Calculated properties

Formula & System & Functional & Remark & Result \\
\hline
BH3/Ir(111), clean surface & intact molecule, surface coverage 0.98 nm^-2 & r2SCAN+rVV10 & at best metastable, as a reacted form is lower in r2SCAN+rVV10 & length of the shortest adsorbate-to-surface B-Ir bond 2.12 Å; length of the shortest adsorbate-to-surface H-Ir bond 1.80 Å; largest-magnitude change in B-H bond length on adsorption (signed) 0.152 Å \\
Al/Ir-terminated IrAl(110) with adsorbed B2 & - & rev-vdW-DF2 & - & d(B_ads–Ir_surf), shortest 2.04 Å; d(B_ads–Al_surf), shortest 2.06 Å; length of the B–B bond in the adsorbed state 1.70 Å \\